DFT results

HSE06 band edges on the r2SCAN+rVV10 line-up run on wurtzite-phase Al0.75Y0.25N (0001) layer between two grounded N-terminated HfN (111) contacts, 8 cation planes in the film, cation-ordered with zigzag chains of the minority species, lattice mismatch taken up by straining the rock-salt HfN, sharp-interface monodomain model (remark: this method missed its lab check; an electrode reconstructed) finished: electron barrier (interface that the polarization points away from) = 2.54 eV, electron barrier (interface that the polarization points toward) = 1.74 eV, hole barrier (interface that the polarization points away from) = 1.54 eV, hole barrier (interface that the polarization points toward) = 2.34 eV
LDA on r2SCAN+rVV10 geometries run on short-circuited Fe(001)/KNbO3(001)/Fe(001) capacitor with a tetragonal P4mm film, thickness 17 cation planes, terminated by NbO2, body-centered cubic iron strained to match the ferroelectric, abrupt junctions, single-domain state (remark: the same calculation in HSE06 missed its lab check; sensitive to the k-mesh; carriers spilled into the film in r2SCAN+rVV10, so barriers and fields reflect a pinned band edge, not the interface) finished: electron barrier (interface that the polarization points away from) = 0.19 eV, electron barrier (interface that the polarization points toward) = -0.41 eV, hole barrier (interface that the polarization points away from) = 1.32 eV, hole barrier (interface that the polarization points toward) = 1.92 eV
r2SCAN+rVV10 run on (0001)-oriented wurtzite Al0.67Sc0.33N between shorted (001)-oriented palladium electrodes, MFM stack with abrupt interfaces, single-domain FE of 8 cation layers, lower-fraction cation in ordered zigzag chains, FCC palladium strained to the FE lattice (remark: the same calculation in HSE06 missed its lab check; the electrode is strained by up to 6.7%; an electrode reconstructed) finished: electron barrier (interface that the polarization points away from) = 2.01 eV, electron barrier (interface that the polarization points toward) = 1.47 eV, hole barrier (interface that the polarization points away from) = 1.12 eV, hole barrier (interface that the polarization points toward) = 1.67 eV
HSE06 band edges on the r2SCAN+rVV10 line-up run on a shorted capacitor of polar (Pca21) Hf0.5Zr0.5O2 (001) between Mo(110) electrodes, 8 cation planes thick, ordered alloy, bcc Mo strained to fit the film, abrupt single-domain model, polarization counted from cubic fluorite, with Pt in place of the metal of the electrode's first plane at its top interface, polarized toward the top interface (remark: this method missed its lab check; an electrode reconstructed) finished: electron barrier (interface that the polarization points away from) = 2.27 eV, electron barrier (interface that the polarization points toward) = 3.64 eV, hole barrier (interface that the polarization points away from) = 3.55 eV, hole barrier (interface that the polarization points toward) = 2.18 eV